Calculated properties

Zr2Ni2Sn in Cmmm | PBEsol | mass density 8.107 g cm⁻³ | average nearest-neighbour interatomic distance 2.560 Å | unit-cell parameter a 3.988 Å | b lattice parameter 13.07 Å | c 3.290 Å | mean distance between the nickel site and the 9 closest atoms 2.616 Å